Calculated properties

WC gives tetragonal Zr4PtSi [P4/mcc] (remark: doubtful: it includes the strain energy of another functional's geometry) a formation enthalpy of -0.78 eV/atom.